Computed values

Within rev-vdW-DF2, the CHCHCHCH(C)O/Mo(111) adsorption system is found to have a nearest surface Mo distance from adsorbate C of 2.15 Å, a nearest surface Mo distance from adsorbate O of 2.07 Å, a maximum C–C bond distance in the adsorbate of 1.54 Å and a d(C–O) in the adsorbate of 1.48 Å.